Formula  Case  Functional  Remark  Result
clean Al(111)  Mo atom (bonded to 6 F) of intact adsorbed MoF6, adsorbed at a surface density of 0.91 × 10¹⁴ per cm²  r²SCAN ΔSCF on r²SCAN+rVV10 geometries  not checked against measurements; at best metastable, as a reacted form is lower; about the mean of a spin-split line; less sure for a transition metal in a compound  XPS chemical shift of Mo 3d5/2 vs. Mo bonded to 6 F in MoF6(g) (adsorbate-free surface work function added) -10.35 eV; initial-state Mo 3d5/2 binding energy shift (vs. Mo bound to 6 F in gaseous MoF6, work function of the adsorbate-free surface added) -5.66 eV; final-state (FS) term of the Mo 3d5/2 CLS (ref. Mo bound to 6 F in MoF6 gas, adsorbate-free surface WF added) -4.69 eV
bare Cu2O(111)  Mo atom (bonded to 6 C, and to 2 Cu of the surface) of intact adsorbed Mo(CO)6, coverage 0.81 per nm²  PBEsol ΔSCF on r²SCAN+rVV10 geometries  not checked against measurements; another termination may be more stable; the surface is metastable, as it has a lower form; partly dissociated, with a bond stretched by over 18%; includes a rearrangement of the slab; a bond of the surface opens; less sure, as electrons probably drifted into a level that the hole pulls down; less sure for a transition metal in a compound  Mo 3d5/2 binding energy shift referenced to Mo bonded to 6 C in gaseous molybdenum hexacarbonyl -1.05 eV
bare (001) surface of C54-TiSi2  Mo atom (in Cl2MoO; bonded to O and 2 Cl, and to 2 Si and 2 Ti of the surface) of reacted MoOCl4 (split into Cl2Mo (on Si and Ti), O (on Si and Ti) and 2 × Cl (on Ti)), adsorbed at a surface density of 0.64 × 10¹⁴ per cm²  PBEsol ΔSCF on r²SCAN+rVV10 geometries  not checked against measurements; the thin slab distorts; the surface is metastable, as it has a lower form; other products may be lower; less sure for a transition metal in a compound  work-function-corrected Mo 3d5/2 binding-energy shift (φ of the adsorbate-free surface added) relative to Mo coordinated by O and 4 Cl in the free MoOCl4 molecule -8.07 eV
AlN(10-10), with one F on each top Al and one H on each top N  Mo atom (bonded to 2 O and 2 Cl, and to 2 F of the surface) of intact adsorbed MoO2Cl2, adsorbed at a surface density of 1.08 × 10¹⁴ per cm²  PBEsol ΔSCF on r²SCAN+rVV10 geometries  not checked against measurements; less sure for a transition metal in a compound  EB(Mo 3d5/2) − EB(Mo 3d5/2, Mo bonded to 2 O and 2 Cl in MoO2Cl2 gas) -1.14 eV
bare Ni(111)  Mo atom (in Cl4Mo; bonded to 4 Cl, and to 3 Ni of the surface) of the adsorbed product of the step MoCl5 → MoCl4* + Cl*, coverage 1.20 per nm²  r²SCAN ΔSCF on r²SCAN+rVV10 geometries  not checked against measurements; the product may have lower forms; about the mean of a spin-split line; less sure for a transition metal in a compound  Mo 3d5/2 core-level shift vs. Mo bonded to 6 C in gaseous molybdenum hexacarbonyl (adsorbate-free surface work function added) -1.91 eV; initial-state part of the Mo 3d5/2 shift (relative to Mo bonded to 6 C in gaseous hexacarbonylmolybdenum, after adding the adsorbate-free surface's work function) 1.00 eV; final-state (screening) part of the Mo 3d5/2 shift (relative to Mo bonded to 6 C in gaseous hexacarbonylmolybdenum, after adding the adsorbate-free surface's work function) -2.91 eV